Computed values

When the clean AlN(10-10) surface after uptake of 19.4 H atoms/nm² (0.93 nm² surface cell) is calculated with r²SCAN+rVV10 (remark: a rebuilt layer, which a real surface needn't reach; from a provisional projection), the ⟨ICOHP⟩ of H–N bonds, added H bound to 1 N is -8.79 eV and the ICOBI-derived mean bond order of H–N bonds formed by added H having 1 N in the first coordination shell is 0.85.